Calculations on C on O's site in a stack of monoclinic HfO2(010) between TiN(001) electrodes with 3.7 more O per nm² (N = 9.4×10¹³ cm⁻², m-HfO2 site coordinated to 3 Hf, 9.9 Å from the electrode's outermost plane at interface 1) with r²SCAN (remark: one site in one model) yield a defect charge state with EF aligned to the electrode Fermi level of -1 e, an electrons donated by the defect to the electrode (Bader) of -0.42, a Bader partial charge of C of -1.48 e and a C–Hf bond length, the shortest bond of the C atom of 2.060 Å.